DFT results

## Sr8Rh3Ag2 (Cmmm)
r2SCAN meta-GGA results
shortest Sr–Rh bond length: 3.11 Å
shortest Sr–Ag bond length: 3.29 Å

## Ag2Br4Cl (C2/m)
r2SCAN+rVV10 results
imaginary dielectric function ε_2 (interband only) at 0.5 eV: 21
imaginary dielectric function ε_2 (interband only) at 0.75 eV: 6.8
imaginary dielectric function ε_2 (interband only) at 1 eV: 1.5
imaginary dielectric function ε_2 (interband only) at 1.25 eV: 1.5
imaginary dielectric function ε_2 (interband only) at 1.5 eV: 3.3
imaginary dielectric function ε_2 (interband only) at 2 eV: 5.5

## In3Sb (P63/mmc)
r2SCAN+rVV10 results
main component V_zz of the EFG tensor at In: -4.42 ×10²¹ V/m²
indium electric field gradient (EFG) asymmetry parameter: 0.53
In quadrupolar coupling constant C_Q (absolute value): 82.4 MHz
maximum indium nuclear quadrupole resonance (NQR) frequency: 13.4 MHz
main component V_zz of the EFG tensor at Sb: 6.63 ×10²¹ V/m²
antimony electric field gradient (EFG) asymmetry parameter: 0.00

## hambergite (Be2(BO3)(OH))
r2SCAN meta-GGA results
mean Bader basin volume V_Bader of Be: 1.4 Å³
mean Bader basin volume V_Bader of H: 1.9 Å³
mean Bader basin volume V_Bader of B: 1.6 Å³
mean Bader basin volume V_Bader of O: 14.8 Å³

## ScHfZr4Ge4 (P4/m)
r2SCAN meta-GGA results
net magnetization: 0.09 Bohr magnetons per atom

## Ru2MnGe (Fm-3m)
r2SCAN meta-GGA results
Ru 4d orbital occupancy per atom: 7.5
Ru 4d-band center vs. E_F (occupied states): -2.81 eV
Mn 3d orbital occupancy per atom: 5.6
Mn 3d-band center vs. E_F (occupied states): -2.95 eV
Ge 4s orbital occupancy per atom: 1.3
Ge 4s-band center vs. E_F (occupied states): -10.03 eV

## Zr5Sn3B (P63/mcm)
r2SCAN meta-GGA results
mean atoms-in-molecules (AIM) charge on Zr: 1.29 e
mean atoms-in-molecules (AIM) charge on Sn: -1.55 e
mean atoms-in-molecules (AIM) charge on B: -1.79 e

## FeZr2S4 (Cm)
r2SCAN meta-GGA results
main component V_zz of the EFG tensor at Fe: -0.43 ×10²¹ V/m²
iron electric field gradient (EFG) asymmetry parameter: 0.88